First-principles data

Zn$_{2}$GeSiAs$_{4}$ (I-42m, no. 121), conduction-band electrons by r2SCAN+SOC (remark: The undoped crystal's own electrons and holes change the coefficient by 10 μV/K or more up to 10¹⁹ per cm³ at 300 K, up to 10¹⁹ at 600 K and up to 10²⁰ at 900 K, and the second set's often at heavier doping and lower temperature too. Those values hang on the overlap, and on giving electrons and holes the same relaxation time. r2SCAN can close a real gap. HSE06 gives these bands a gap of 0.35 eV) => thermoelectric power at 600 K and a carrier density of 1e+18 cm⁻³ -43 μV/K, thermoelectric power at 600 K and a carrier density of 1e+19 cm⁻³ -83 μV/K, thermoelectric power at 600 K and a carrier density of 1e+20 cm⁻³ -90 μV/K
KGdS2 (R-3m), at 300 K by r2SCAN+rVV10 => κ-weighted median phonon group velocity for transport along the most conductive direction 1.7 km/s, median τ$_{ph}$ (heat carriers, highest-κ direction) 11 ps
CuLa$_{3}$SiS$_{7}$ (P6$_{3}$, no. 173), at 600 K by r2SCAN => phonon thermal conductivity along the a axis 1.2 W/m-K, b-direction phonon thermal conductivity k$_{ph}$ 1.2 W/m-K, c-axis lattice thermal conductivity 1.7 W/m-K
M-YTaO4 (C2/c), at 600 K by r2SCAN => lattice contribution to the thermal conductivity along a within one grain of size 100 nm 2.9 W/m-K, single-grain lattice thermal conductivity κ$_{l}$ (b axis, 100 nm grain) 2.1 W/m-K, c-axis κ$_{ph}$ within one 100 nm crystallite 3.0 W/m-K